* ordered Cd0.2Hg0.4Zn0.4Se in R3m: r²SCAN+D3(BJ) theoretical direct gap Eg,dir 0.363 eV
* L12 Ni3Mn, +0.8% biaxial strain in the (001) plane: MEAM (force field) lowest zone-centre optic mode frequency (negative when imaginary) 205.8 cm-1
* Al2Se2Te in I41md, -4.5% uniaxial strain along [100], other dimensions held: PBE0 theoretical band-gap energy 3.79 eV
* VNbB8 in C2/m, at 12 GPa: HSE06 hybrid DFT theoretical band-gap energy 0.00 eV
* Cr3Si-type SnMo3, -2% biaxial strain in the (001) plane: HSE06 hybrid DFT density of electronic states g(E) within roughly 0.2 eV on either side of the Fermi level 0.456 states/eV per atom, energy relative to the unstrained structure 21.41 meV/atom, half-trace of the in-plane stress tensor (compression negative) -10.79 GPa
* ScPtAgIn in F-43m: MACE-MPA-0 (machine-learned potential) formation enthalpy -0.65 eV atom⁻¹
* ordered Mg0.6Cd0.4 in C2/m: HSEsol theoretical band-gap energy 0.00 eV
* BiAgOSe in P4/nmm: r2SCAN meta-GGA cell volume per atom 19.1 Å3/atom
* Be7HgS5Se3 in P3m1: r²SCAN0+SOC theoretical direct gap Eg,dir 3.092 eV
* TaLaSbO in P4/nmm: DFT-LDA formation enthalpy -1.85 eV atom⁻¹
* HfCd6O8 in Fm-3m: SevenNet-0 (machine-learned potential) cell volume per atom 14.3 Å3/atom
* Al3NP2 in P-4m2, -1.5% uniaxial strain along [001]: PET-MAD-S 1.6 (machine-learned potential) energy relative to the unstrained structure 1.314 meV/atom, stress along the uniaxial loading direction (positive for tension) -1.625 GPa
* W3Ge in P4/mmm: PET-OMAD-S (machine-learned potential) cell volume per atom 15.3 Å3/atom
* SnSi5C6 in P3m1: AM05 effective mass of electrons 0.44 mₑ
* CuAgP in F-43m: r2SCAN meta-GGA density ρ 6.972 g/cm3, average distance from each atom to its closest neighbor 2.502 Å, mean interatomic distance between copper and its 4 nearest neighbouring atoms 2.502 Å, mean interatomic distance between silver and its 4 nearest neighbouring atoms 2.502 Å
* LiAu4 in I4/mmm: DFT (PBEsol) bulk modulus K 114 GPa